DFT (r2SCAN) predicts that BaCa₂MgSi₂O₈ (space group P-3) (remark: without LO-TO splitting) has a top zone-centre optical mode of 1005 cm^-1.
r2SCAN+rVV10 predicts that ZnIn₃AsSe₄ (space group P1) (remark: without LO-TO splitting) has a top zone-centre optical mode of 234 cm^-1.